{"formula": "Ga3PAsSb", "sg": "P3m1", "case": "(11-20) surface, 4.1 Å film", "xc": "GGA-PBE", "specific surface energy [J m-2]": 0.37}
{"formula": "orthorhombic Ge2N2O", "sg": "Cmc2_1", "case": "(010) facet, film 8.7 angstroms in thickness", "xc": "SevenNet-0 (machine-learned potential)", "specific surface energy [J m-2]": 1.46}
{"formula": "tetragonal AuSn2", "sg": "I4/mmm", "case": "(001) facet, film 6.5 angstroms in thickness", "xc": "MACE-MPA-0 (machine-learned potential)", "specific surface energy [J m-2]": 0.29}
{"formula": "rhombohedral CdNiSe2", "sg": "R3m", "case": "(11-20) facet, film 6.1 angstroms in thickness", "xc": "GGA-PBEsol", "remark": "doubtful: it includes the strain energy of another functional's geometry", "specific surface energy [J m-2]": 0.36}
{"formula": "cubic cesium tin(IV) chloride", "sg": "Fm-3m", "case": "(111) facet, film 5.8 angstroms in thickness", "xc": "revPBE", "remark": "doubtful: it includes the strain energy of another functional's geometry", "specific surface energy [J m-2]": -0.05}
{"formula": "PtNiAl2", "sg": "P4/mmm", "case": "(110) surface, 6.3 Å film", "xc": "SevenNet-l3i5 (machine-learned potential)", "specific surface energy [J m-2]": 1.34}
{"formula": "MoGeSi", "sg": "I4mm", "case": "(100) surface, 4.9 Å film", "xc": "GGA-PBEsol", "remark": "doubtful: it includes the strain energy of another functional's geometry", "specific surface energy [J m-2]": 2.37}
{"formula": "rhombohedral InBP2", "sg": "R3m", "case": "(11-20) facet, film 3.7 angstroms in thickness", "xc": "GGA-PBE", "specific surface energy [J m-2]": 0.09}